DFT results

1. NbPt₂ intermetallic in Immm: DFT (r2SCAN) unscreened plasma energy of free electrons 6.35 eV, least unscreened plasma energy over polarisations 3.82 eV, lowest plasmon 12.64 eV, sunlight absorbed by an opaque piece 40 %, daylight through a 10 nm film 18 %, width of hyperbolic range 0.00 eV
2. Ti₂Ta₄W₃ intermetallic in P3̄m1: DFT (r2SCAN) unscreened plasma energy of free electrons 4.83 eV, least unscreened plasma energy over polarisations 4.64 eV, lowest plasmon 22.10 eV, sunlight absorbed by an opaque piece 36 %, daylight through a 10 nm film 28 %, width of hyperbolic range 0.00 eV
3. La₂Rh₄ZnGa₃ intermetallic in P4̄m2: DFT (r2SCAN) unscreened plasma energy of free electrons 3.40 eV, least unscreened plasma energy over polarisations 2.68 eV, lowest plasmon 13.12 eV, sunlight absorbed by an opaque piece 40 %, daylight through a 10 nm film 21 %, width of hyperbolic range 0.00 eV
4. Ca₄Pd₂PtAg intermetallic in R3̄m: DFT (r2SCAN) unscreened plasma energy of free electrons 4.62 eV, lowest plasmon 9.99 eV, plasmonic quality −ε1/ε2 at 633 nm 1.3, sunlight absorbed by an opaque piece 33 %, daylight through a 10 nm film 43 %, width of hyperbolic range 0.00 eV
5. Rh₃ZnC (rhodium zinc carbide) in Pm3̄m: DFT (r2SCAN) unscreened plasma energy of free electrons 4.15 eV, lowest plasmon 14.40 eV, plasmonic quality −ε1/ε2 at 633 nm 0.11, sunlight absorbed by an opaque piece 43 %, daylight through a 10 nm film 20 %, mean interband ε2 from 800 to 2500 nm 24
6. Sr2Cu5Au12 in R-3m: DFT (r2SCAN) unscreened plasma energy of free electrons 5.26 eV, least unscreened plasma energy over polarisations 4.46 eV, plasmonic quality −ε1/ε2 at 633 nm 1.2, sunlight absorbed by an opaque piece 29 %, daylight through a 10 nm film 41 %, width of hyperbolic range 0.00 eV
7. Lu₃Cu₄Ge₄ (lutetium copper germanide) in Immm: DFT (r2SCAN) unscreened plasma energy of free electrons 3.31 eV, least unscreened plasma energy over polarisations 2.65 eV, lowest plasmon 16.31 eV, sunlight absorbed by an opaque piece 51 %, daylight through a 10 nm film 26 %, width of hyperbolic range 0.00 eV
8. SnSbTeSe₂ in P2₁/m: r2SCAN+rVV10 unscreened plasma energy of free electrons 2.27 eV, least unscreened plasma energy over polarisations 1.52 eV, lowest plasmon 16.20 eV, sunlight absorbed by an opaque piece 57 %, daylight through a 10 nm film 26 %, width of hyperbolic range 0.05 eV
9. SrNbO3 in P4/mbm: DFT (r2SCAN) unscreened plasma energy of free electrons 4.74 eV, least unscreened plasma energy over polarisations 4.68 eV, lowest plasmon 2.22 eV, width of clear window above plasmon 2.71 eV, plasmonic quality −ε1/ε2 at 633 nm 4.6, sunlight absorbed by an opaque piece 35 %
10. La₃Pd₄Ga₂ intermetallic in C2/m: DFT (r2SCAN) unscreened plasma energy of free electrons 3.34 eV, least unscreened plasma energy over polarisations 2.62 eV, lowest plasmon 11.70 eV, plasmonic quality −ε1/ε2 at 633 nm 0.34, sunlight absorbed by an opaque piece 41 %, daylight through a 10 nm film 37 %
11. YCo₂SiB in I4mm: DFT (r2SCAN) unscreened plasma energy of free electrons 4.70 eV, least unscreened plasma energy over polarisations 3.83 eV, lowest plasmon 17.41 eV, plasmonic quality −ε1/ε2 at 633 nm 0.00, sunlight absorbed by an opaque piece 45 %, daylight through a 10 nm film 32 %
12. Sr3Fe2SnO9 in P-3m1: r2SCAN+U unscreened plasma energy of free electrons 1.61 eV, least unscreened plasma energy over polarisations 1.39 eV, sunlight absorbed by an opaque piece 72 %, daylight through a 10 nm film 78 %, width of hyperbolic range 0.00 eV, mean interband ε2 from 800 to 2500 nm 8.6
13. La2Pt4Al3Si in P-4m2: DFT (r2SCAN) unscreened plasma energy of free electrons 4.15 eV, least unscreened plasma energy over polarisations 2.07 eV, plasmonic quality −ε1/ε2 at 633 nm 0.38, sunlight absorbed by an opaque piece 40 %, daylight through a 10 nm film 35 %, mean interband ε2 from 800 to 2500 nm 39
14. Sr2AuZn4Si3 in P-4m2: DFT (r2SCAN) unscreened plasma energy of free electrons 4.51 eV, least unscreened plasma energy over polarisations 2.65 eV, lowest plasmon 13.18 eV, sunlight absorbed by an opaque piece 46 %, daylight through a 10 nm film 24 %, width of hyperbolic range 0.10 eV
15. VMoCr₂ intermetallic in F4̄3m: DFT (r2SCAN) unscreened plasma energy of free electrons 5.26 eV, lowest plasmon 10.56 eV, sunlight absorbed by an opaque piece 41 %, daylight through a 10 nm film 11 %, mean interband ε2 from 800 to 2500 nm 26
16. MgZrNi intermetallic in Cmcm: DFT (r2SCAN) unscreened plasma energy of free electrons 3.83 eV, least unscreened plasma energy over polarisations 2.81 eV, lowest plasmon 14.00 eV, plasmonic quality −ε1/ε2 at 633 nm 0.36, sunlight absorbed by an opaque piece 40 %, daylight through a 10 nm film 26 %